{"formula": "Al on Ga's site near the interface of amorphous SiO2 on amorphous InGaZnO4 (model 2)", "case": "6.4 Å into the amorphous InGaZnO4 from interface 1", "xc": "DFT (r2SCAN)", "remark": "one site in one model; shallow levels aren't counted", "stable charge state q for any EF in the a-InGaZnO4 gap [e]": 0.00}